DFT results

r²SCAN gives the Ru_Mo–F_Mo pair (with F off-center) in cubic Mo (space group Im-3m) (separated by 3.30 Å, their lattice sites by 3.15 Å, 2 host atoms adjacent to both, 5 Mo around F, 108-site supercell) a d_min(F-Mo) of 2.19 Å and a F off-site displacement of 1.03 Å.